DFT results

Q: What does LAK on r2SCAN geometries give for a Ga atom (bonded to 4 O at 1.82 to 1.90 Å) (the higher in coupling of 2 such) in amorphous Ga2O3 (defect-free, quenched sample 1) (remark: such values missed their lab check; a learned potential made the glass)?
A: The ⁷¹Ga quadrupole coupling constant (C_Q) is 17.1 MHz.

Q: What does r2SCAN give for a Ga atom (bonded to 4 O; 3.45 Å from the defect) at an O vacancy (charge +2; the missing O was bonded to 3 Ga and 1 Zn; nearest metals Ga at 1.9 Å, Zn at 2.4 Å, Ga at 2.4 Å, Ga at 2.5 Å and Ga at 3.2 Å) in Ga-Zn-O in the amorphous phase (Ga:Zn at. ratio 5:1) (remark: such values missed their lab check; a learned potential made the glass)?
A: The ⁷¹Ga quadrupole coupling constant (C_Q) is 13.3 MHz and the quadrupolar asymmetry parameter ηQ is 0.71.

Task: estimate the LAK on r2SCAN geometries result for a Ga atom (bonded to 4 O; 3.88 Å from the defect) at interstitial H (charge +1; as a hydroxyl; nearest metals Zn at 2.3 Å, Zn at 2.3 Å, In at 2.6 Å, Ga at 2.8 Å and In at 3.0 Å) in amorphous In-Ga-Zn-O (In:Ga:Zn = 2:1:1) (remark: such values missed their lab check; a learned potential made the glass).
Answer: ⁷¹Ga quadrupole coupling constant (C_Q) 22.9 MHz

Task: estimate the LAK on r2SCAN geometries result for a Ga atom (bonded to 5 O; 3.80 Å from the defect) at an O vacancy holding one H (charge -1; as H on metal; the missing O was bonded to 4 Ga; nearest metals Ga at 1.7 Å, Ga at 2.0 Å, Ga at 2.2 Å, Ga at 2.2 Å and Ga at 3.3 Å) in In-Ga-O in the amorphous phase (In:Ga at. ratio 1:2) (remark: such values missed their lab check; a learned potential made the glass; it may ionize in a larger cell; metals trap two of the electrons, and in HSE06 such forms are almost never as stable as charge +1).
Answer: ⁷¹Ga quadrupole coupling constant (C_Q) -12.1 MHz

Task: estimate the LAK on r2SCAN geometries result for a Ga atom (bonded to 4 O; 2.55 Å from the defect) at interstitial H (charge -1; as a hydroxyl; nearest metals In at 2.4 Å, In at 2.5 Å, Ga at 2.6 Å, Zn at 2.7 Å and Zn at 2.8 Å) in amorphous In-Ga-Zn-O (In:Ga:Zn = 3:1:2) (remark: such values missed their lab check; a learned potential made the glass; metals trap two of the electrons, and in HSE06 such forms are almost never as stable as charge +1).
Answer: ⁷¹Ga quadrupole coupling constant (C_Q) -12.4 MHz

Q: What does LAK on r2SCAN geometries give for a Ga atom (bonded to 5 O; 3.99 Å from the defect) at interstitial H (charge -1; as a hydroxyl; nearest metals Zn at 2.3 Å, Zn at 2.5 Å, Zn at 2.6 Å, In at 2.9 Å and Zn at 2.9 Å) in amorphous In-Ga-Zn-O (In:Ga:Zn = 1:1:2) (remark: such values missed their lab check; a learned potential made the glass; it may ionize in a larger cell; metals trap two of the electrons, and in HSE06 such forms are almost never as stable as charge +1; includes a lasting rearrangement of the glass)?
A: The ⁷¹Ga quadrupole coupling constant (C_Q) is -22.5 MHz.

Task: estimate the LAK on r2SCAN geometries result for a Ga atom (with a share of the trapped electrons; neighbours O at 1.91, 1.91 and 1.92 Å; nearest metal Zn at 2.44 Å; 2.84 Å from the defect) at interstitial H (charge -1; as a hydroxyl; nearest metals Zn at 2.3 Å, Ga at 2.5 Å, In at 2.5 Å, Zn at 2.7 Å and Ga at 2.8 Å) in amorphous In-Ga-Zn-O (In:Ga:Zn = 4:1:1) (remark: such values missed their lab check; a learned potential made the glass; it may ionize in a larger cell; metals trap two of the electrons, and in HSE06 such forms are almost never as stable as charge +1; the sign means little, as η is near 1).
Answer: ⁷¹Ga quadrupole coupling constant (C_Q) -22.6 MHz and quadrupolar asymmetry parameter ηQ 0.96

Q: What does LAK on r2SCAN geometries give for a Ga atom (bonded to 3 O and 1 H; to 4 O without the defect; 1.58 Å from the defect) at an O vacancy holding one H (charge +1; as H on metal; the missing O was bonded to 1 Ga and 2 Zn; nearest metals Ga at 1.6 Å, Zn at 2.0 Å, Zn at 2.1 Å, Zn at 3.4 Å and Ga at 3.6 Å) in low-density a-InGaZnO4 model with ρ = 5.24 g·cm⁻³ (remark: such values missed their lab check; a learned potential made the glass)?
A: The ⁷¹Ga quadrupole coupling constant (C_Q) is 21.9 MHz.

Q: What does r2SCAN give for a Ga atom (bonded to 4 O at 1.83 to 1.88 Å) in amorphous In-Ga-Zn-O (In:Ga:Zn = 1:3:6) (no defects, quench #1) (remark: such values missed their lab check; a learned potential made the glass)?
A: The ⁷¹Ga quadrupole coupling constant (C_Q) is 18.7 MHz and the quadrupolar asymmetry parameter ηQ is 0.35.

Q: What does HSE06 on r2SCAN geometries give for a Ga atom (bonded to 5 O; 3.86 Å from the defect) at an O vacancy (charge +2; the missing O was bonded to 4 In; nearest metals In at 2.1 Å, In at 2.2 Å, In at 2.5 Å, In at 2.7 Å and Ga at 3.7 Å) in In-Ga-O in the amorphous phase (In:Ga at. ratio 1:1) (remark: such values missed their lab check; a learned potential made the glass)?
A: The ⁷¹Ga quadrupole coupling constant (C_Q) is -13.6 MHz.

Task: estimate the r2SCAN with semicore states result for a Ga atom (bonded to 4 O at 1.80 to 1.87 Å) (the 3rd highest in coupling of 3 such) in Ga-Zn-O in the amorphous phase (Ga:Zn at. ratio 1:2) (no defects, quench #2) (remark: such values missed their lab check; a learned potential made the glass).
Answer: ⁷¹Ga quadrupole coupling constant (C_Q) -18.5 MHz

Q: What does LAK on r2SCAN geometries give for a Ga atom (bonded to 5 O; to 4 O without the defect; 3.80 Å from the defect) at an O vacancy (charge +2; the missing O was bonded to 2 In and 1 Zn; nearest metals In at 2.6 Å, In at 2.6 Å, Zn at 2.9 Å, Ga at 3.1 Å and In at 3.5 Å) in amorphous In-Ga-Zn-O (In:Ga:Zn = 3:1:1) (remark: such values missed their lab check; a learned potential made the glass; includes a lasting rearrangement of the glass)?
A: The ⁷¹Ga quadrupole coupling constant (C_Q) is 16.3 MHz.

Task: estimate the r2SCAN result for a Ga atom (bonded to 4 O at 1.81 to 1.90 Å) in Ga-Zn-O in the amorphous phase (Ga:Zn at. ratio 1:1) (no defects, quench #2) (remark: such values missed their lab check; a learned potential made the glass).
Answer: ⁷¹Ga quadrupole coupling constant (C_Q) 24.5 MHz and quadrupolar asymmetry parameter ηQ 0.47

Q: What does r2SCAN with semicore states give for a Ga atom (bonded to 5 O at 1.90 to 2.06 Å) in In-Ga-O in the amorphous phase (In:Ga at. ratio 1:5) (no defects, quench #2) (remark: such values missed their lab check; a learned potential made the glass; the sign means little, as η is near 1)?
A: The ⁷¹Ga quadrupole coupling constant (C_Q) is 17.8 MHz.

Q: What does HSE06 on r2SCAN geometries give for a Ga atom (bonded to 4 O at 1.85 to 1.86 Å) in amorphous In-Ga-Zn-O (In:Ga:Zn = 2:1:3) (no defects, quench #1) (remark: such values missed their lab check; a learned potential made the glass)?
A: The ⁷¹Ga quadrupole coupling constant (C_Q) is -5.6 MHz.

Task: estimate the HSE06 on r2SCAN geometries result for a Ga atom (with a share of the trapped electrons; neighbours O at 1.87, 1.89 and 1.97 Å; nearest metal Ga at 2.38 Å; 3.97 Å from the defect) at interstitial H (charge -1; as a hydroxyl; nearest metals Ga at 2.4 Å, Ga at 2.4 Å, Ga at 2.5 Å, Ga at 2.5 Å and Ga at 2.6 Å) in Ga-Zn-O in the amorphous phase (Ga:Zn at. ratio 2:1) (remark: such values missed their lab check; a learned potential made the glass; metals trap two of the electrons, and in HSE06 such forms are almost never as stable as charge +1).
Answer: ⁷¹Ga quadrupole coupling constant (C_Q) 30.4 MHz and quadrupolar asymmetry parameter ηQ 0.36

Task: estimate the LAK on r2SCAN geometries result for a Ga atom (bonded to 4 O; 3.42 Å from the defect) at an O vacancy (charge +2; the missing O was bonded to 3 Ga; nearest metals Ga at 1.7 Å, Ga at 1.9 Å, Zn at 3.1 Å, Zn at 3.3 Å and Ga at 3.4 Å) in amorphous In-Ga-Zn-O (In:Ga:Zn = 1:3:2) (remark: such values missed their lab check; a learned potential made the glass; includes a lasting rearrangement of the glass).
Answer: ⁷¹Ga quadrupole coupling constant (C_Q) -10.6 MHz

Task: estimate the r2SCAN with semicore states result for a Ga atom (bonded to 5 O at 1.87 to 1.96 Å) in amorphous In-Ga-Zn-O (In:Ga:Zn = 2:2:1) (no defects, quench #1) (remark: such values missed their lab check; a learned potential made the glass).
Answer: ⁷¹Ga quadrupole coupling constant (C_Q) 21.4 MHz

Q: What does r2SCAN give for a Ga atom (bonded to 4 O; 2.76 Å from the defect) at interstitial H (charge -1; as a hydroxyl; nearest metals In at 2.6 Å, Ga at 2.8 Å, Ga at 2.8 Å, In at 2.9 Å and Ga at 3.0 Å) in In-Ga-O in the amorphous phase (In:Ga at. ratio 3:1) (remark: such values missed their lab check; a learned potential made the glass; it may ionize in a larger cell; metals trap two of the electrons, and in HSE06 such forms are almost never as stable as charge +1)?
A: The ⁷¹Ga quadrupole coupling constant (C_Q) is 18.3 MHz and the quadrupolar asymmetry parameter ηQ is 0.10.

Task: estimate the r2SCAN result for a Ga atom (bonded to 4 O; 3.94 Å from the defect) at interstitial H (charge +1; as a hydroxyl; nearest metals Ga at 2.4 Å, In at 2.4 Å, Zn at 2.5 Å, Ga at 2.6 Å and Ga at 2.9 Å) in amorphous In-Ga-Zn-O (In:Ga:Zn = 2:3:1) (remark: such values missed their lab check; a learned potential made the glass).
Answer: ⁷¹Ga quadrupole coupling constant (C_Q) -14.3 MHz and quadrupolar asymmetry parameter ηQ 0.27

Task: estimate the r2SCAN result for a Ga atom (bonded to 4 O at 1.83 to 1.87 Å) (the 4th highest in coupling of 4 such) in amorphous In-Ga-Zn-O (In:Ga:Zn = 1:4:1) (no defects, quench #1) (remark: such values missed their lab check; a learned potential made the glass).
Answer: ⁷¹Ga quadrupole coupling constant (C_Q) -15.0 MHz and quadrupolar asymmetry parameter ηQ 0.12

Q: What does HSE06 on r2SCAN geometries give for a Ga atom (bonded to 4 O at 1.79 to 1.94 Å) in amorphous In-Ga-Zn-O (In:Ga:Zn = 1:2:1) (no defects, quench #4) (remark: such values missed their lab check; a learned potential made the glass; the sign means little, as η is near 1)?
A: The ⁷¹Ga quadrupole coupling constant (C_Q) is -20.7 MHz.

Task: estimate the LAK on r2SCAN geometries result for a Ga atom (bonded to 4 O; 3.01 Å from the defect) at interstitial H (charge +1; as a hydroxyl; nearest metals Zn at 2.3 Å, Zn at 2.4 Å, Zn at 2.4 Å, In at 2.5 Å and Ga at 3.0 Å) in amorphous In-Ga-Zn-O (In:Ga:Zn = 4:2:3) (remark: such values missed their lab check; a learned potential made the glass).
Answer: ⁷¹Ga quadrupole coupling constant (C_Q) 18.0 MHz

Q: What does r2SCAN give for a Ga atom (bonded to 4 O; 3.20 Å from the defect) at interstitial H (charge +1; as a hydroxyl; nearest metals In at 2.6 Å, In at 2.6 Å, In at 3.0 Å, In at 3.1 Å and In at 3.2 Å) in amorphous In-Ga-Zn oxide (In:Ga:Zn = 10:1:1) (remark: such values missed their lab check; a learned potential made the glass; includes a lasting rearrangement of the glass; the sign means little, as η is near 1)?
A: The ⁷¹Ga quadrupole coupling constant (C_Q) is -15.2 MHz and the quadrupolar asymmetry parameter ηQ is 0.94.